formula & space group & system & method & isomer shift against Ru metal (Ru) [mm/s] & quadrupole coupling (Ru) [mm/s] & field gradient Vzz (Ru) [×10²¹ V/m²] & field gradient's asymmetry (Ru) \\
\hline
EuRuGe & P4/nmm, #129 & recoil-free γ-ray resonance absorption by ruthenium-99 & r2SCAN meta-GGA & -0.42 & 0.56 & 7.18 & 0.00 \\
Na2RuH2F8 & C2/m & 99Ru Mössbauer spectrum & r2SCAN meta-GGA & -0.34 & 1.74 & 22.5 & 0.41 \\
V4RuRh4 & I4/mmm & 99Ru Mössbauer spectrum & r2SCAN meta-GGA & 0.07 & -0.47 & -6.06 & 0.08 \\
monoclinic RuCrSr$_{2}$O$_{6}$ & C2/m & 99Ru Mössbauer parameters & r2SCAN meta-GGA & -0.01 & -0.02 & -0.20 & 0.46 \\
Ta$_3$Ru$_4$Zn & P4/mmm, #123 & recoil-free γ-ray resonance absorption by ruthenium-99 & r2SCAN meta-GGA & -0.16 & 0.09 & 1.21 & 0.37 \\
Zr$_3$Ru$_2$Ag & P4/mmm, #123 & recoil-free γ-ray resonance absorption by ruthenium-99 & r2SCAN meta-GGA & 0.01 & -0.06 & -0.74 & 0.00 \\
Mg$_3$RuRh$_2$Ga$_3$ & P$\bar{6}$2m, #189 & recoil-free γ-ray resonance absorption by ruthenium-99 & r2SCAN meta-GGA & -0.37 & -0.41 & -5.35 & 0.00 \\
Sc$_3$RuPt$_2$Ge$_3$ & Amm2, #38 & recoil-free γ-ray resonance absorption by ruthenium-99 & r2SCAN meta-GGA & -0.42 & -0.08 & -1.04 & 0.29 \\
Y$_3$RuBr$_3$ & P2$_1$/m, #11 & recoil-free γ-ray resonance absorption by ruthenium-99 & r2SCAN+rVV10 & 0.25 & -1.25 & -16.1 & 0.20 \\
Nb$_2$RuTe$_4$ & C2/m, #12 & recoil-free γ-ray resonance absorption by ruthenium-99 & r2SCAN meta-GGA & -0.76 & 0.51 & 6.65 & 0.88 \\
Sc$_5$RuAl$_4$ & P4/mmm, #123 & recoil-free γ-ray resonance absorption by ruthenium-99 & r2SCAN meta-GGA & -0.09 & 0.03 & 0.42 & 0.00 \\
La$_3$Ru$_2$Au & P4/mmm, #123 & recoil-free γ-ray resonance absorption by ruthenium-99 & r2SCAN meta-GGA & -0.02 & 0.16 & 2.07 & 0.00 \\